NdRu₂O₅ (space group #62) | DFT-HSE06 | ρ: 7.24 g/cc
Ta₄Ge (space group #5) | DFT-r2SCAN | ρ: 15.04 g/cc | signed distance to the hull of all other phases (positive above): 89 meV/atom | electronic density of states at the Fermi level N(E_F): 0.64 per eV per atom